* BaNb4O12Sr (P2/m, No. 10): PBE0-1/3 (remark: doubtful: the cell and its end members may not have kept one structure) enthalpy of mixing ΔH_mix from the Pbam end members BaNb2O6 and SrNb2O6 3.964 meV/atom